Computed values

r2SCAN+rVV10 gives a trigonal HfS<sub>2</sub> (0001)/tetragonal AgAlS<sub>2</sub> (110) junction a work of separation of 0.205 J/m², a minimum atom–atom distance between film and substrate of 3.33 Å and an interface dipole potential step ΔV of -0.0145 eV.
r2SCAN+rVV10 predicts that a cubic Fe (100)/hexagonal WN (10-12) junction has a work of separation of 4.93 J/m², a minimum atom–atom distance between film and substrate of 2.21 Å and a contact potential difference Φ(Fe) − Φ(WN) of -0.545 eV.
r2SCAN+rVV10 predicts that the Al<sub>2</sub>O<sub>3</sub> (100) (β-gallia type)/Al<sub>3</sub>Sc (111) interface (remark: this method failed a lab check: a work of adhesion's change between two substrates) has a work of separation of 0.440 J/m², a work of adhesion (capped at twice the metal surface energy) of 0.437 J/m² and a wetting angle θ of 135 degrees.
r2SCAN+rVV10 gives a cubic InTe (110)/monoclinic Ba<sub>2</sub>TiO<sub>4</sub> (10-1) junction (remark: this method failed a lab check: work of separation) a work of separation of 0.825 J/m².
r2SCAN+rVV10 predicts that a hexagonal VB<sub>2</sub> (10-11)/orthorhombic Cu<sub>2</sub>HgSiS<sub>4</sub> (010) junction (remark: this method failed a lab check: work of separation) has a work of separation of 0.888 J/m².
r2SCAN+rVV10 gives Fm-3m GeTe(110) on F-43m TiPtSn(110) a work of separation of 1.82 J/m², a minimum atom–atom distance between film and substrate of 2.64 Å and an interface dipole potential step ΔV of 0.175 eV.
r2SCAN+rVV10 gives P42/nmc HgI2(001) on P4/nmm NdOCl(001) a work of separation of 0.154 J/m², a minimum atom–atom distance between film and substrate of 3.65 Å and an interface dipole potential step ΔV of -0.202 eV.
r2SCAN+rVV10 gives a tetragonal BaZrN<sub>2</sub> (001)/cubic MgO (100) junction a work of separation of 0.694 J/m², a minimum atom–atom distance between film and substrate of 2.33 Å and an interface dipole potential step ΔV of -1.75 eV.
r2SCAN+rVV10 predicts that a tetragonal Pt<sub>3</sub>Ge (211)/tetragonal BaNb<sub>4</sub>O<sub>6</sub> (100) junction has a work of separation of 3.35 J/m², a minimum atom–atom distance between film and substrate of 2.51 Å and a contact potential difference Φ(Pt<sub>3</sub>Ge) − Φ(BaNb<sub>4</sub>O<sub>6</sub>) of 1.91 eV.
r2SCAN+rVV10 gives a tetragonal Mo<sub>2</sub>N (001)/hexagonal AuSn (10-10) junction a work of separation of 2.25 J/m², a minimum atom–atom distance between film and substrate of 2.58 Å and a contact potential difference Φ(Mo<sub>2</sub>N) − Φ(AuSn) of -0.762 eV.
r2SCAN+rVV10 gives a cubic Ge (100)/cubic MgS (100) junction a work of separation of 0.520 J/m², a minimum atom–atom distance between film and substrate of 2.51 Å and an interface dipole potential step ΔV of 1.32 eV.
r2SCAN+rVV10 gives a rhombohedral LaAlO<sub>3</sub> (11-20)/cubic InP (110) junction a work of separation of 0.830 J/m², a minimum atom–atom distance between film and substrate of 2.17 Å and an interface dipole potential step ΔV of -0.419 eV.